First-principles data

V_O–H complex near the a-SiO2/β-Ga2O3(-201) interface, depth 1.0 Å in β-Ga2O3 (from interface 1)
functional: r²SCAN
remark: one site in one model; a nearby site is lower; a lower state of another sort isn't counted; the passivant doesn't stay bonded at the defect; includes a wider rearrangement of the stack; its depth differs with its charge; not checked against measurements
binding energy (positive if bound) relative to interstitial H 5.2 Å into the β-Ga2O3 (Fermi level at the VBM of β-Ga2O3): 1.05 eV